Simulation summary

Formula	Method	Remark	Result
a single F adatom on Mo(100)	transition-state theory on r2SCAN+rVV10 with PBEsol's prefactor	this method missed its lab check on barriers; the slab's magnetism may be an artefact	rate per path of hopping in the easiest direction (25 °C) 7.8e+09 s⁻¹; rate per path of hopping in the easiest direction (100 °C) 3.1e+10 s⁻¹; rate per path of hopping in the easiest direction (250 °C) 1.5e+11 s⁻¹
Sn monomer on Rh(110)	transition-state theory on r2SCAN+rVV10 with PBEsol's prefactor	this method missed its lab check on barriers; the slab's magnetism may be an artefact	rate per path of hopping in the easiest direction (25 °C) 360000 s⁻¹; rate per path of hopping in the easiest direction (100 °C) 7.9e+06 s⁻¹; rate per path of hopping in the easiest direction (250 °C) 2.7e+08 s⁻¹; rate per path of hopping in the easiest direction (400 °C) 1.9e+09 s⁻¹